Calculated properties

crystal, theory, remark, result
the reaction cyclo[C(C(C)(CH2))CCC(CH3)(O)CHCH]* + O* → cyclo[C(C(C)(CH))CCC(CH3)(O)CHCH]* + OH* on Ru(10-11), harmonic transition-state theory on rev-vdW-DF2, this method missed its lab check on barriers, "log10 of the forward rate constant in s⁻¹ at 200 °C, per site at unit coverages -4.6; log10 of the forward rate constant in s⁻¹ at 300 °C, per site at unit coverages -1.5; log10 of the forward rate constant in s⁻¹ at 400 °C, per site at unit coverages 0.7; 300 °C reverse rate constant per site at unit coverages, log10(k/s⁻¹) 4.0"
reaction step from MoO2Br2* and AlH3* to AlH3Br* and MoO2Br* on the Mo(110) facet, harmonic transition-state theory on optB88-vdW//rev-vdW-DF2, "the same calculation in rev-vdW-DF2 missed its lab check on barriers; the path may rise further; only an estimate, as no saddle converged", "log10 of the forward rate constant in s⁻¹ at 200 °C, per site at unit coverages 3.5; log10 of the forward rate constant in s⁻¹ at 300 °C, per site at unit coverages 5.0; log10 of the forward rate constant in s⁻¹ at 400 °C, per site at unit coverages 6.1"